First-principles data

Formula, Space group, Case, Functional, Remark, Result
quartz-type GeO2, -, "Y at the Ge position paired with N at the O position, in its lowest form at each charge", HSE06, the pair may not be bound; not checked against measurements, "relaxation volume (charge -1, Fermi level at the valence band top) 28.4 Å³; relaxation volume (charge -1, Fermi level at the conduction band bottom) 19.5 Å³"
ZnTe (F-43m) with Br on 6.25% of the Te sites (1.1×10²¹ cm⁻³), -, "periodic array of neutral dopants, at the undoped r2SCAN+rVV10 lattice, no spin-orbit coupling", LAK on r2SCAN geometries, the same calculation in HSE06 missed its lab check, rise of the absorption edge (undoped host with as many electrons in rigid bands) 0.635 eV; optical effective mass (undoped host with as many electrons in rigid bands) 0.290 m_e; unscreened plasma energy (undoped host with as many electrons in rigid bands) 2.30 eV
(101) surface of α-cristobalite SiO2 bearing 2.4 trimethylsiloxy and 2.4 OH groups per square nanometer, -, "C atom (in a molecule with no bond to the surface; bonded to 2 H, C and Si) of intact adsorbed (3-aminopropyl)triethoxysilane, coverage 0.61 per nm²", PBEsol ΔSCF on r2SCAN+rVV10 geometries, not checked against measurements; one of several forms of this termination, "core-level C 1s binding-energy shift (relative to C bonded to 2 H, C and Si in gaseous APTES) -0.50 eV"
amorphous In-Zn mixed oxide with a molar In-to-Zn ratio of 2:1, -, "O atom (neighbours In at 2.02 Å (which has 5 O), In at 2.10 Å (6 O), In at 2.13 Å (6 O)), defect-free, quenched sample 7, 1 eV broadening, energy scale calibrated to ZnO's measured peak", r2SCAN with half a core hole, such values missed their lab check; a learned potential made the glass, onset of the O K-edge absorption (where the cross-section reaches 0.25 Mb) 531.35 eV; centroid of the O K-edge absorption (over 528 to 548 eV) 538.40 eV; peak energy of the O K-edge absorption (1st of 3 peaks) 533.2 eV; peak energy of the O K-edge absorption (2nd of 3 peaks) 538.5 eV; peak energy of the O K-edge absorption (3rd of 3 peaks) 542.9 eV
4H-SiC, P63mc, "interstitial C paired with Sc at the Si position, in its lowest form at each charge", HSE06, not checked against measurements, "lowest principal value of the elastic dipole (positive if it expands the crystal) (charge -1, Fermi level at the valence band top) 16.8 eV; middle principal value of the elastic dipole (positive if it expands the crystal) (charge -1, Fermi level at the valence band top) 25.6 eV; highest principal value of the elastic dipole (positive if it expands the crystal) (charge -1, Fermi level at the valence band top) 42.6 eV"
cubic Y2O3, -, "N at the O position paired with N at the O position, charge +3, spin 1/2, about C1 symmetry, nucleus: N with 1 N at 1.18 Å and 3 Y at 2.42 to 2.78 Å, part of the defect, 1.18 Å from the atom with the most spin", PBEsol on HSE06 geometries, -, isotropic ¹⁴N hyperfine coupling a 2.70 MHz; axial ¹⁴N hyperfine coupling b (A∥ = a + 2b) 21.0 MHz; quadrupole coupling eQVzz/h of ¹⁴N 4.60 MHz; net spin on the atom (in its Voronoi cell) 0.404 electrons
ordered In0.25Al0.75As, P-43m, "Ge at the Al position, an ordered alloy", HSE06, this method missed its lab check on levels, emission width at 300 K (hole capture at charge 0) 0.26 eV
amorphous Ga-Zn mixed oxide with a molar Ga-to-Zn ratio of 2:1, -, "O atom (neighbours Ga at 1.80 Å (which has 4 O), Ga at 1.89 Å (3 O), Zn at 1.93 Å (4 O); 2.68 Å from the defect) at interstitial H (charge -1; as H on metal; nearest metals Ga at 1.6 Å, Ga at 3.3 Å, Ga at 3.4 Å, Ga at 3.5 Å and Ga at 3.5 Å)", HSE06 on r2SCAN geometries, such values missed their lab check; a learned potential made the glass; usually not the lowest form at this charge, quadrupole coupling C_Q of ¹⁷O 6.00 MHz; field-gradient asymmetry η 0.39
Ni(111) with adsorbed WCl5 and no other surface species or termination layer, -, "coverage 1.20 per nm², intact", r2SCAN+rVV10, -, shortest bond from adsorbate W to surface Ni 2.32 Å; shortest bond from adsorbate Cl to surface Ni 2.27 Å; largest change in W-Cl bond length on adsorption 0.309 Å
unpassivated (10-10) face of wurtzite ZnO, -, "ordered monolayer of the sulfonic acid C6H6O3S (R-SO3H → RSO3* + H*, R = phenyl, H* on a surface anion), 2.98 molecules per nm², 1 per cell", optB88-vdW on rev-vdW-DF2 geometries, not checked against measurements, "reaction energy per molecule (from the uncoated surface and the gas, negative if favourable) -3.20 eV"
interstitial H near the interface of Si3N4 on the polar faces of Al0.25Ga0.75N, -, "5.7 Å into the amorphous Si3N4 from interface 2, the N face, (000-1), of Al0.25Ga0.75N against Si3N4, bonded to 1 N at charge +1, bonded to 1 Si at charge -1, Fermi level at the VBM of Al0.25Ga0.75N, against H2 molecules", HSE06, "one site in one model; its rebonding leaves an atom further out short of a bond; the H stays a proton, with its electrons on the stack's own atoms; not checked against measurements", formation energy (charge 0) 2.23 eV
"aqueous cleavage of the Ge-Si bond of Ge(OH)2-Si on an edge of a ten-atom cage cut from silicon and capped with H, as on a (100) face, with Si elsewhere (a cluster model of SiGe) by HF2⁻", -, "3 further explicit waters, etchant at 1 mol/L, associative path", ωB97M-V/C-PCM//B3LYP-D4, this method missed its lab check; the change with temperature is unreliable; ωB97M-V's barriers for Ge and SiGe are far above those from measured etch rates, "log10 of the Eyring rate per bond in s⁻¹ (80 °C, 1 mol/L of etchant) -6.5"
F_O in amorphous Ga-Zn oxide (Ga:Zn = 1:1), -, "mean over sites, Fermi level at the conduction band minimum, against ½F2 and ½O2", HSE06, a learned potential made the glass; not checked against measurements, formation energy (charge +1) -0.03 eV
Ta5N6, P63/mcm, "F(i) diffusion, in the fastest direction, along [001], under 1 bar each of HF and H2, as if the solution stayed dilute and no compound formed", r2SCAN + harmonic transition-state theory, "not checked against measurements; the real crystal is probably full of vacancies, unlike this ideal one; one saddle of the network is mostly a move of host atoms, with an assumed prefactor", log10 of the permeability in atoms/(m s) (100 °C) -49.3; log10 of the permeability in atoms/(m s) (400 °C) -19.7; log10 of the permeability in atoms/(m s) (800 °C) -5.9
H loss from adsorbed CH3CH(CH3)NC(CH3)N to give CH3C(CH3)NC(CH3)N* and H* on Al/Ni-terminated NiAl(110) with 12.8 atoms/nm² of predeposited Al, -, 0.94 nm² cell, harmonic transition-state theory on r2SCAN+rVV10//rev-vdW-DF2, the same calculation in rev-vdW-DF2 missed its lab check on clean surfaces' barriers; the surface itself rearranges, "log10 of the forward rate constant in s⁻¹ (200 °C) -3.2; log10 of the forward rate constant in s⁻¹ (300 °C) -0.4; log10 of the forward rate constant in s⁻¹ (400 °C) 1.5; log10 of the backward rate constant in s⁻¹ (300 °C, per site at unit coverages) 8.8"
Mo3Si, Pm-3n, La at the Si position, r2SCAN, not checked against measurements, solution energy (against bulk La and bulk Si) 6.66 eV